Computed values

When the (1 1 0) face of gallium iridium oxide GaIrO4 (I41md) (terminated by 2 O, with GaIr beneath) is calculated with r2SCAN, the direction-averaged surface stress (tensile positive) is 1.8 N/m. When the (0 1 0) face of vanadium sulfide V2S3 (P-1) (terminated by a half-occupied layer of VS2, with a half-occupied layer of VS2 and V2S2 beneath) is calculated with r2SCAN, the direction-averaged surface stress (tensile positive) is 0.2 N/m. When intermetallic Ba2Mg3In5(1 1 2) surface (P-4m2) (terminated by 2 In, with Ba2Mg3In beneath) is calculated with r2SCAN, the direction-averaged surface stress (tensile positive) is 0.4 N/m. When Bi3AsSe3(1 0 -1) surface (P21/m) (Se-terminated, with Se and Bi beneath) is calculated with r²SCAN+rVV10, the direction-averaged surface stress (tensile positive) is 0.4 N/m.